compound; space group; case; theory; remark; result
flat, uncontaminated (111) face of B20 CoSi with Co as the outermost layer; -; cut with its top layer 0.71 Å above the next (Si) layer, primitive surface cell; r²SCAN + Boltzmann transport; "this method missed its lab check on pure metals; leaves out conduction by topological surface states; a lower electronic state was found but not used"; "surface diffuseness 1 − p (0 = fully specular) 0.441; thickness-normalised excess resistivity Δρ·d for one surface of a thick film 99.31 μΩ cm nm; non-specularity 1 − p of electron scattering, unrelaxed geometry (0 if specular) 0.460; (ρ_film − ρ_0)·t/2 for a thick film with two identical, totally diffuse surfaces 225.39 μΩ cm nm"
low-density a-InGaZnO4 (ρ = 4.75 g/cm³); -; O atom (bonded to 1 Ga and 2 Zn at 1.80 to 2.11 Å), defect-free, quenched sample 8; r²SCAN with semicore states; "such values missed their lab check; a learned potential made the glass"; ¹⁷O quadrupolar coupling constant C_Q 4.60 MHz
CHCCHCHC adsorbed on the W(110) surface; -; -; RPBE//rev-vdW-DF2; the same calculation in rev-vdW-DF2 missed its lab check; reaction energy of formation from gaseous CH4 and gaseous H2 4.49 eV
Al; No. 225; substitutional yttrium; LAK + defect scattering theory; -; dρ_0/dc (c → 0) 5.03 μΩ cm per at.%
amorphous oxide with a metal composition of In:Ga:Zn = 4:1:1; -; O atom (of those within 4 Å) whose 1s level changes most at an O vacancy (charge 0); HSE06 ΔSCF on r²SCAN geometries; "not checked against measurements; a learned potential made the glass; some sites may ionize in a larger cell; some sites aren't minima in HSE06; some sites include a lasting rearrangement of the glass"; "average O 1s chemical shift from the mean oxygen binding energy in the defect-free film (12 sites) 0.09 eV; ΔBE(O 1s) relative to the O mean in the defect-free film (min of 12 sites) -0.84 eV; O 1s core-level binding energy shift relative to the O average in the defect-free film (maximum over 12 sites) 0.83 eV; 1-standard-deviation spread of the O 1s XPS chemical shift over 12 sites 0.42 eV"
pair of neutral Cu and I atoms in vacuum; -; lowest electronic state found, relative to the separate atoms; scalar-relativistic MP2; not checked against measurements; "pair interaction energy at an interatomic distance of 1.1 Å 97.31 eV; pair interaction energy at an interatomic distance of 1.2 Å 60.10 eV; pair interaction energy at an interatomic distance of 1.3 Å 37.09 eV; pair interaction energy at an interatomic distance of 1.4 Å 22.47 eV; pair interaction energy at an interatomic distance of 1.5 Å 12.99 eV; pair interaction energy at an interatomic distance of 1.6 Å 6.790 eV"
bare NiSi (010) substrate (Pnma axes, b < a, c); -; reacted O3 (split into O (on Si) and 2 × O (on Ni and Si)), coverage 0.89 per nm²; r²SCAN on r²SCAN+rVV10 geometries; "the thin slab distorts; the surface is metastable, as it has a lower form; other products may be lower"; surface work function in the presence of the adsorbate 5.07 eV
OH-terminated β-Ga2O3(010) (5.8 terminal and 5.8 bridging groups per nm²) after exchange of 8.7 OH groups per nm² for chlorine; -; reaction OH(surface) + 1/2 Cl2(g) → Cl(surface) + 1/2 O2(g) + 1/2 H2(g), 1.37 nm² cell; RPBE//r²SCAN+rVV10; "not checked against measurements; a rebuilt layer, which a real surface needn't reach"; average reaction energy from zero to this coverage 1.28 eV
added Y atom in a-Si3N4; -; charge +2, Fermi level at mid-gap, mean over cells' lowest sites; PBEsol on r²SCAN geometries; "not checked against measurements; a learned potential made the glass; the guest binds to a flaw of the glass in some cells; charge or spin leaves the guest in some cells; an electronic state is unsure; the glass settled further in some cells"; "E_sol vs. bulk Y -0.77 eV; solution energy with a gas-phase Y atom as reference -5.38 eV"
amorphous oxide with a metal composition of In:Ga:Zn = 1:4:1; -; "Ga atom (neighbours O at 1.90, 1.90 and 1.91 Å; H at 1.56 Å; nearest metal Ga at 2.92 Å; 1.56 Å from the defect) at an O vacancy holding one H (charge -1; as H on metal; the missing O was bonded to 1 In and 2 Ga; nearest metals Ga at 1.4 Å, In at 1.9 Å, Ga at 2.1 Å, In at 3.4 Å and Ga at 3.5 Å)"; HSE06 on r²SCAN geometries; "such values missed their lab check; a learned potential made the glass; metals trap two of the electrons, and in HSE06 such forms are almost never as stable as charge +1"; "⁷¹Ga NMR quadrupolar coupling parameter C_Q 39.6 MHz; EFG asymmetry parameter η 0.55"
α-quartz SiO2; No. 154; interstitial boron, charge +2, spin 1/2, about C1 symmetry; hybrid DFT (HSE06); this charge is never the stable one; "combined contribution of all boron atoms to the net spin magnetisation 0.73 electrons; combined contribution of all oxygen atoms to the net spin magnetisation 0.24 electrons; combined contribution of all silicon atoms to the net spin magnetisation 0.03 electrons"
OH-terminated amorphous Al2O3 (7.2 OH nm⁻²); -; "O atom (bonded to H and C; donating an H bond to O) of intact adsorbed HCOOH, coverage 0.90 per nm²"; r²SCAN+rVV10; "one small patch, and a learned potential made the glass; the surface is metastable, as it has a lower form; at best metastable, as a reacted form is lower"; "d(O–H) 1.04 Å; d(O–C) 1.29 Å; r(H···O) as hydrogen-bond donor 1.51 Å; height above the topmost non-hydrogen atom of the adsorbate-free surface 0.9 Å"